HSE06 hybrid DFT gives a Ge(Al)-F(O) pair in corundum (Al₂O₃) (spin-1/2 center with charge -1 and roughly C1 symmetry) (remark: this charge is never the stable one) a net spin on all the Al atoms of 0.07 electrons, a net spin on all the F atoms of 0.02 electrons, a net spin on all the Ge atoms of 0.56 electrons and a net spin on all the O atoms of 0.36 electrons.